DFT results

formula; space group; case; theory; remark; smallest-magnitude ¹¹B A-tensor principal component [MHz]; boron-11 HFC principal value (second largest in magnitude) [MHz]; principal ¹¹B hyperfine coupling constant with the largest absolute value [MHz]; core spin-polarisation contribution to the ¹¹B Fermi contact term [MHz]
h-boron nitride; P63/mmc; boron antisite on the nitrogen site (B_N), at the measured lattice, charge +1, spin 1/2, about C1 symmetry, nucleus: B with 2 N at 1.41 to 1.44 Å and 1 B at 1.83 Å, 1.83 Å from the atom with the most spin; DFT-HSE06; "the state is in doubt; in a test radical the isotropic part was over 25% off the all-electron value"; 107; 107; 158; -15.2